crystal  symmetry  case  method  remark  result
ZnTe  F-43m  in tension along [100], other stresses relaxed  r²SCAN  past the first instability in r2SCAN  lateral strain normal to both the tensile axis and [010] at 30% elongation -6.2 %; lateral strain normal to both the tensile axis and [010] at 32.5% elongation -6.4 %; lateral strain normal to both the tensile axis and [010] at 35% elongation -6.6 %; lateral strain normal to both the tensile axis and [010] at 37.5% elongation -6.8 %; lateral strain normal to both the tensile axis and [010] at 40% elongation -7.0 %; lateral strain normal to both the tensile axis and [010] at 42.5% elongation -7.6 %
gallium arsenide (GaAs)  F-43m, No. 216  ordered alloy with B on 1 of 8 Ga sites, cell formula Ga7BAs8, SG F-43m, charge 0, tensile axis [111], other σij = 0  r²SCAN  the structure may change to another form before the highest stress  lateral strain normal to both the tensile axis and [1-10] at 22.5% elongation -1.5 %
Ru  Fm-3m  under a constant hydrostatic pressure of 4 GPa, in tension along [111], other stresses relaxed, stress and strain counted from the hydrostatic state  r²SCAN  -  lateral strain normal to both the tensile axis and [1-10] at 1% elongation -0.2 %; lateral strain normal to both the tensile axis and [1-10] at 2.5% elongation -0.4 %
NbAl3  I4/mmm  D022 structure, under a constant hydrostatic pressure of 8 GPa, in tension along [001], other stresses relaxed, stress and strain counted from the hydrostatic state  r²SCAN  -  lateral strain ε_lat parallel to [100] at 15% axial extension -1.5 %; lateral strain ε_lat parallel to [100] at 17.5% axial extension -1.6 %
silicon (Si)  P63/mmc, No. 194  hexagonal-diamond structure, in tension along [10-10], other stresses relaxed  r²SCAN  -  lateral strain ε_lat parallel to [-12-10] at 1% axial extension -0.2 %; lateral strain ε_lat parallel to [-12-10] at 2.5% axial extension -0.6 %; lateral strain ε_lat parallel to [-12-10] at 5% axial extension -1.0 %; lateral strain ε_lat parallel to [-12-10] at 7.5% axial extension -1.5 %; lateral strain ε_lat parallel to [-12-10] at 10% axial extension -1.8 %; lateral strain ε_lat parallel to [-12-10] at 12.5% axial extension -2.2 %
Ti2AlN  P63/mmc  MAX-phase structure, in tension along [10-10], other stresses relaxed  r²SCAN  -  lateral strain ε_lat parallel to [-12-10] at 30% axial extension -2.8 %
indium nitride (InN)  P63mc, No. 186  wurtzite, uniaxial tension along [0001], all other stress components relaxed  r²SCAN  -  lateral strain ε_lat parallel to [2-1-10] at 15% axial extension -2.4 %; lateral strain ε_lat parallel to [2-1-10] at 16.3% axial extension -2.3 %; lateral strain ε_lat parallel to [2-1-10] at 16.9% axial extension -2.3 %; lateral strain ε_lat parallel to [2-1-10] at 17.5% axial extension -2.3 %; lateral strain ε_lat parallel to [2-1-10] at 18.1% axial extension -2.2 %; lateral strain ε_lat parallel to [2-1-10] at 18.8% axial extension -2.1 %
copper (Cu)  Fm-3m, No. 225  ordered alloy with P on 1 of 16 Cu sites, Cu15P, no net charge, symmetry Im-3m, stretched along [110], other stresses zero  r²SCAN  -  lateral strain ε_lat parallel to [001] at 1% axial extension -0.9 %; lateral strain ε_lat parallel to [001] at 2.5% axial extension -2.2 %; lateral strain ε_lat parallel to [001] at 5% axial extension -4.6 %; lateral strain ε_lat parallel to [001] at 6.2% axial extension -5.9 %; lateral strain ε_lat parallel to [001] at 7.5% axial extension -7.3 %; lateral strain ε_lat parallel to [001] at 8.8% axial extension -8.8 %
titanium nitride (TiN)  Fm-3m, No. 225  ordered alloy with V on 1 of 8 Ti sites, neutral Ti7VN8 cell of symmetry Fm-3m, in tension along [100], other stresses relaxed  r²SCAN  -  lateral strain normal to both the tensile axis and [010] at 15% elongation -2.1 %; lateral strain normal to both the tensile axis and [010] at 17.5% elongation -2.4 %; lateral strain normal to both the tensile axis and [010] at 20% elongation -2.7 %
AlAs  F-43m  under a constant hydrostatic tension of 2 GPa, in tension along [100], other stresses relaxed, stress and strain counted from the hydrostatic state  r²SCAN  -  lateral strain ε_lat parallel to [010] at 1% axial extension -0.3 %; lateral strain ε_lat parallel to [010] at 2.5% axial extension -0.7 %; lateral strain ε_lat parallel to [010] at 5% axial extension -1.4 %; lateral strain ε_lat parallel to [010] at 7.5% axial extension -1.9 %; lateral strain ε_lat parallel to [010] at 10% axial extension -2.5 %; lateral strain ε_lat parallel to [010] at 12.5% axial extension -2.8 %
Mo5Si3  I4/mcm  W5Si3-type structure, in tension along [001], other stresses relaxed  r²SCAN  past the first instability in r2SCAN  lateral strain ε_lat parallel to [100] at 10% axial extension -2.1 %; lateral strain ε_lat parallel to [100] at 12.5% axial extension -2.6 %; lateral strain ε_lat parallel to [100] at 15% axial extension -3.1 %; lateral strain ε_lat parallel to [100] at 17.5% axial extension -3.6 %; lateral strain ε_lat parallel to [100] at 20% axial extension -4.0 %; lateral strain ε_lat parallel to [100] at 22.5% axial extension -4.4 %
tungsten carbide (WC)  P-6m2, No. 187  isostructural with WC, tensile axis [0001], superposed isotropic tensile stress held at 2 GPa, remaining stresses relaxed, stress and strain with respect to the hydrostatically expanded crystal  r²SCAN  -  lateral strain ε_lat parallel to [2-1-10] at 1% axial extension -0.2 %; lateral strain ε_lat parallel to [2-1-10] at 2.5% axial extension -0.4 %; lateral strain ε_lat parallel to [2-1-10] at 5% axial extension -0.8 %; lateral strain ε_lat parallel to [2-1-10] at 7.5% axial extension -1.1 %; lateral strain ε_lat parallel to [2-1-10] at 10% axial extension -1.5 %
germanium (Ge)  P63/mmc, No. 194  hexagonal-diamond structure, in tension along [10-10], other stresses relaxed  r²SCAN  -  lateral strain normal to both the tensile axis and [-12-10] at 1% elongation -0.1 %; lateral strain normal to both the tensile axis and [-12-10] at 2.5% elongation -0.2 %; lateral strain normal to both the tensile axis and [-12-10] at 5% elongation -0.5 %; lateral strain normal to both the tensile axis and [-12-10] at 7.5% elongation -0.7 %; lateral strain normal to both the tensile axis and [-12-10] at 10% elongation -1.0 %; lateral strain normal to both the tensile axis and [-12-10] at 12.5% elongation -1.4 %
indium phosphide (InP)  F-43m, No. 216  ordered alloy with Si on 1 of 8 In sites, cell formula In7SiP8, SG F-43m, charge 0, tensile axis [111], other σij = 0  r²SCAN  -  lateral strain ε_lat parallel to [1-10] at 15% axial extension -2.8 %; lateral strain ε_lat parallel to [1-10] at 15.6% axial extension -2.8 %; lateral strain ε_lat parallel to [1-10] at 16.2% axial extension -2.8 %; lateral strain ε_lat parallel to [1-10] at 17.5% axial extension -2.9 %; lateral strain ε_lat parallel to [1-10] at 20% axial extension -2.8 %; lateral strain ε_lat parallel to [1-10] at 22.5% axial extension -2.8 %
titanium dioxide (TiO2)  I41/amd, No. 141  anatase, [100] tension, other stress components zero  r²SCAN  past the first instability in r2SCAN  lateral strain ε_lat parallel to [010] at 20% axial extension -2.9 %; lateral strain ε_lat parallel to [010] at 22.5% axial extension -3.0 %; lateral strain ε_lat parallel to [010] at 25% axial extension -3.2 %; lateral strain ε_lat parallel to [010] at 27.5% axial extension -3.3 %
indium arsenide (InAs)  F-43m, No. 216  stretched along [100] with all other stress components relaxed to a constant 4 GPa hydrostatic pressure, stress and strain in excess of their hydrostatic values  r²SCAN  -  lateral strain normal to both the tensile axis and [010] at 1% elongation -0.4 %; lateral strain normal to both the tensile axis and [010] at 2.5% elongation -1.0 %; lateral strain normal to both the tensile axis and [010] at 5% elongation -1.9 %; lateral strain normal to both the tensile axis and [010] at 7.5% elongation -2.7 %; lateral strain normal to both the tensile axis and [010] at 10% elongation -3.5 %; lateral strain normal to both the tensile axis and [010] at 12.5% elongation -4.2 %
Ni3Sn4  C2/m, No. 12  Ni3Sn4-type, b < c < a setting, monoclinic angle β = 105°, [001] uniaxial tension under relaxed lateral and shear stresses  r²SCAN  -  lateral strain normal to both the tensile axis and [010] at 11.2% elongation -1.9 %; lateral strain normal to both the tensile axis and [010] at 12.5% elongation -2.9 %
dinickel silicide (Ni2Si)  Pnma, No. 62  structure type Co2Si, lattice parameters b < a < c, [100] tensile test under uniaxial stress conditions  r²SCAN  -  lateral strain normal to both the tensile axis and [010] at 1% elongation -0.3 %; lateral strain normal to both the tensile axis and [010] at 2.5% elongation -0.7 %; lateral strain normal to both the tensile axis and [010] at 3.8% elongation -1.0 %; lateral strain normal to both the tensile axis and [010] at 4.4% elongation -1.1 %; lateral strain normal to both the tensile axis and [010] at 5% elongation -1.3 %; lateral strain normal to both the tensile axis and [010] at 6.2% elongation -1.6 %
cobalt monosilicide (CoSi)  P213, No. 198  B20 structure, loaded in tension along [100] under uniaxial stress  r²SCAN  -  lateral strain normal to both the tensile axis and [010] at 30% elongation -6.9 %
TaAl3  I4/mmm  D022 structure, in tension along [100], other stresses relaxed  r²SCAN  past the first instability in r2SCAN  lateral strain ε_lat parallel to [010] at 13.8% axial extension -5.3 %; lateral strain ε_lat parallel to [010] at 14.6% axial extension -5.9 %; lateral strain ε_lat parallel to [010] at 15% axial extension -6.3 %; lateral strain ε_lat parallel to [010] at 15.6% axial extension -7.0 %; lateral strain ε_lat parallel to [010] at 16.2% axial extension -8.8 %; lateral strain ε_lat parallel to [010] at 17.5% axial extension -19.2 %
beryllium telluride (BeTe)  F-43m, No. 216  stretched along [111], otherwise unconstrained  r²SCAN  -  lateral strain ε_lat parallel to [1-10] at 1% axial extension -0.2 %; lateral strain ε_lat parallel to [1-10] at 2.5% axial extension -0.4 %; lateral strain ε_lat parallel to [1-10] at 5% axial extension -0.7 %; lateral strain ε_lat parallel to [1-10] at 7.5% axial extension -1.0 %; lateral strain ε_lat parallel to [1-10] at 10% axial extension -1.2 %; lateral strain ε_lat parallel to [1-10] at 12.5% axial extension -1.3 %
cobalt (Co)  P63/mmc, No. 194  stretched along [0001] with all other stress components relaxed to a constant 4 GPa hydrostatic pressure, stress and strain in excess of their hydrostatic values  PBEsol  past the first instability in PBEsol  lateral strain normal to both the tensile axis and [2-1-10] at 12.5% elongation -2.0 %; lateral strain normal to both the tensile axis and [2-1-10] at 15% elongation -2.2 %; lateral strain normal to both the tensile axis and [2-1-10] at 17.5% elongation -2.6 %; lateral strain normal to both the tensile axis and [2-1-10] at 20% elongation -2.8 %; lateral strain normal to both the tensile axis and [2-1-10] at 22.5% elongation -3.0 %; lateral strain normal to both the tensile axis and [2-1-10] at 25% elongation -3.2 %
aluminum nitride (AlN)  F-43m, No. 216  stretched along [100], otherwise unconstrained  r²SCAN  -  lateral strain ε_lat parallel to [010] at 1% axial extension -0.3 %; lateral strain ε_lat parallel to [010] at 2.5% axial extension -0.8 %; lateral strain ε_lat parallel to [010] at 5% axial extension -1.5 %; lateral strain ε_lat parallel to [010] at 7.5% axial extension -2.2 %; lateral strain ε_lat parallel to [010] at 10% axial extension -2.8 %; lateral strain ε_lat parallel to [010] at 12.5% axial extension -3.2 %
molybdenum (Mo)  Im-3m, No. 229  ordered alloy with Os on 1 of 16 Mo sites, Mo15Os cell in Pm-3m, no net charge, uniaxial-stress tension in [100], other stress components zero  r²SCAN  -  lateral strain normal to both the tensile axis and [010] at 1% elongation -0.3 %; lateral strain normal to both the tensile axis and [010] at 2.5% elongation -0.6 %; lateral strain normal to both the tensile axis and [010] at 5% elongation -1.3 %; lateral strain normal to both the tensile axis and [010] at 7.5% elongation -1.9 %; lateral strain normal to both the tensile axis and [010] at 10% elongation -2.6 %; lateral strain normal to both the tensile axis and [010] at 11.2% elongation -3.0 %